Computed values

At the rVV10 level, HfMoS3Te (space group P3m1) ((0001) biaxial strain, ε = +1.6%) shows a DOS within ~0.2 eV of E_F of 0.378 states/eV per atom, a strain energy per atom of 6.603 meV atom⁻¹ and a mean in-plane normal stress in the tension-positive convention of 2.886 GPa.
At the DFT (PBEsol) level, GaGeAs (space group R-3m) (keeping the GaGeSb lattice) shows a DOS within ~0.2 eV of E_F of 0.048 states/eV per atom.